Computed values

At the DFT-LDA level, HfPdSb (P-62m) shows an electronic density of states near the Fermi level (within about 0.2 eV) of 0.739 states/eV per atom. According to WC, CoPtAg2Al4 (P4mm, No. 99) has an electronic density of states near the Fermi level (within about 0.2 eV) of 0.320 states/eV per atom, a spin polarization around the Fermi energy of -1.87 % and a largest on-site spin moment of 0.583 Bohr magnetons.